First-principles data

At the TPSS level, the v_{Zn}^{0} defect in ordered Mg0.75Zn0.25O [Imm2] (supercell of 32 atoms) shows a total magnetic moment per cell of 2 μB and a largest local spin magnetic moment μ_spin of 0.262 μB.